1. BiRbO2 (C2/c): r²SCAN density 6.34 g/cm³, energy above competing phases -27 meV/atom, cohesive energy 3.64 eV/atom
2. La2TbAu2As4 (C2/m), (001) surface: LDA surface energy 0.47 J/m²